Au2Cs4PSb (Amm2, #38)
functional: LDA
excess enthalpy over a mechanical mixture of Cmcm Cs2AuSb and Cmcm Cs2AuP: 1.737 meV per atom